{"compound": "V2GaC", "space_group": "P63/mmc", "system": "(11-20) surface, 5.8 Å film", "method": "r²SCAN+SOC", "electron work function [eV]": 3.9}
{"compound": "UGeO4", "space_group": "I4_1/a", "method": "PBEsol", "maximum atom-resolved spin moment [μB]": 1.948}
{"compound": "Ta3V3Rh2", "space_group": "R32", "system": "(10-10) surface, slab thickness = 6.0 Å", "method": "HSE06", "electron work function [eV]": 4.0}
{"compound": "Sc2Ag3", "space_group": "I4/mmm", "method": "PBEsol", "mean density of states in a window of roughly ±0.4 eV centred on EF [states/eV per atom]": 0.696, "Voigt–Reuss–Hill shear modulus [GPa]": 30.47, "Hill-averaged Young's modulus [GPa]": 82.84, "elastic tensor component C11 [GPa]": 113.6, "elastic tensor component C12 [GPa]": 101.2, "elastic tensor component C13 [GPa]": 79.62}
{"compound": "Mn2Pd6Ag", "space_group": "C2/m", "system": "(100) surface, slab thickness = 12.3 Å", "method": "PBEsol", "remark": "not the ground state", "mean density of states in a window of roughly ±0.2 eV centred on EF [states/eV per atom]": 0.774, "spin polarization P close to the Fermi level [%]": 3.52, "maximum atom-resolved spin moment [μB]": 4.143}
{"compound": "CsRbAuP", "space_group": "Ama2", "system": "(010) surface, 11.4 Å film", "method": "r²SCAN+D4", "electron work function [eV]": 2.0}
{"compound": "Ti3Al (trititanium aluminide)", "space_group": "I4/mmm", "system": "(100) surface, slab thickness = 3.9 Å", "method": "HSE06", "electron work function [eV]": 3.5}
{"compound": "Ag2HgGeS3Se", "space_group": "Cm", "system": "(010) surface, slab thickness = 4.0 Å", "method": "PBEsol", "γ_surf [J/m^2]": 0.4}
{"compound": "Sn2SSe", "space_group": "Pmc2_1", "system": "two-dimensional (2D) nanosheet, 3-layer slab", "method": "LDA", "calculated bandgap [eV]": 0.7}
{"compound": "Ag2HgSI2", "space_group": "Cmc2_1", "system": "(100) surface, slab thickness = 13.6 Å", "method": "HSE06", "calculated bandgap [eV]": 2.5}
{"compound": "InSb3Se6", "space_group": "P21/m", "system": "(010) surface, 8.2 Å film", "method": "HSE06", "ionisation energy [eV]": 5.5}
{"compound": "RhPtPd4", "system": "(001)-oriented film, around 13 Å in thickness, indices relative to the ordered structure's axes", "method": "vdW-DF-C09", "mean density of states in a window of roughly ±0.2 eV centred on EF [states/eV per atom]": 2.212}